Crystal & Case & Theory & Result \\
\hline
Ir(acac)(CO)$_{2}$ + GeH$_{4}$ → IrH(CO)$_{2}$ + GeH$_{3}$OC(CH$_{3}$)(CHC(CH$_{3}$)(O)) (ligand exchange, gas phase) & acac: acetylacetonate & ωB97X-D3(BJ) & internuclear separation of the reacting Ir–O bond in the first reactant 2.04 Å; Mayer bond order of the reacting Ir-O bond in the first reactant 0.94; Hirshfeld partial charge on the Ir atom of the first reactant 0.09 e; R_Ge–H (reacting bond in reactant 2) 1.53 Å; Mayer bond index for the Ge-H bond that reacts in the second reactant 0.96; q$_{Hirshfeld}$(Ge) in reactant 2 0.24 e \\
protolytic elimination of HCl from IrCl3 + HCOOH to form Ir(HCOO)Cl2 in the gas phase & - & ωB97X-D3(BJ) & length of the newly formed Ir–O bond in the first product 2.08 Å; MBO(Ir–O) for the new bond in the first product 1.05; Hirshfeld atomic charge of iridium in product 1 0.33 e; H–Cl internuclear separation for the new bond in the second-listed product 1.28 Å; MBO(H–Cl) for the new bond in the second product 0.99 \\